Computed values

- α-cristobalite SiO<sub>2</sub>(101) with single silanols (one OH per surface Si) at 4.9 per nm², reaction O-Mn(iPr-amd)* + H2 → O-MnH* + HiPr-amd (co-reactant's ligand exchange; following O-H* + Mn(iPr-amd)2 → O-Mn(iPr-amd)* + HiPr-amd; the grafted Mn is bonded to one O and one OH of the surface; iPr-amd = N,N'-diisopropylacetamidinato), in-plane supercell area 1.63 nm²: transition-state theory on HSE06-D3(BJ)//r²SCAN+rVV10 (remark: r2SCAN+rVV10 missed its lab check on barriers; a lower path may exist; the products lie above the transition state) log10 of the reaction rate per free site in s⁻¹ from the gas at 1 Torr and 100 °C -9.3, log10 of the reaction rate per free site in s⁻¹ from the gas at 1 Torr and 200 °C -6.5, log10 of the reaction rate per free site in s⁻¹ from the gas at 1 Torr and 300 °C -4.8, log10 of the reaction rate per free site in s⁻¹ from the gas at 1 Torr and 400 °C -3.5
- Ge(100)-(2×1), with one H on each dimer atom, reaction Ge-H* + AlMe3 → Ge-Me* + AlHMe2 (ligand's swap with surface hydrogen), 1.28 nm² cell: transition-state theory on RPBE//r²SCAN+rVV10 (remark: not checked against measurements) log10 of the reaction rate per free site in s⁻¹ from the gas at 1 Torr and 100 °C -19.6, log10 of the reaction rate per free site in s⁻¹ from the gas at 1 Torr and 200 °C -15.6, log10 of the reaction rate per free site in s⁻¹ from the gas at 1 Torr and 300 °C -13.0, log10 of the reaction rate per free site in s⁻¹ from the gas at 1 Torr and 400 °C -11.2